| Compound | System | Functional | Remark | Lower bound on log10(r_uptake on Ru(0001) / r_uptake on SiOCH) at 250 °C | Lower bound on log10(r_uptake on Ru(0001) / r_uptake on SiOCH) at 350 °C | Upper bound for the uptake rate on Ru(0001) relative to that on SiOCH, as log10, at 250 °C | Upper bound for the uptake rate on Ru(0001) relative to that on SiOCH, as log10, at 350 °C |
|---|---|---|---|---|---|---|---|
| bare Ru(0001) versus methylated amorphous SiO2 (a model of SiOCH), with 2.8 Si-CH3 and 1.4 OH per nm² | initial uptake of bis(acetylacetonato)dicarbonylruthenium after the inhibitor (dimethylamino)trimethylsilane (100 Pa; a full layer wherever it stays), precursor at 10 Pa | transition-state theory on optB88-vdW//r²SCAN+rVV10 (no better than guessing on published processes) | r2SCAN+rVV10 missed its lab check on sticking probabilities; first steps on ideal surfaces, not a film's selectivity; one patch of a glass that a learned potential made; the limits are for a further step that takes 1 s or no time; the slab may have a lower form; this approach missed its lab check on selectivity; uptake on Ru(0001) is rough; uptake on SiOCH is rough | 9.8 | 6.2 | 11.5 | 9.7 |